Simulation summary

DFT (r2SCAN) gives ScAsO3 (R3m, no. 160) an electron polaron mass of 2.3 m_e.
r2SCAN+rVV10 and r2SCAN gives KNdTe4 (potassium neodymium telluride) (P4/nbm, no. 125) an electron polaron mass of 0.55 m_e.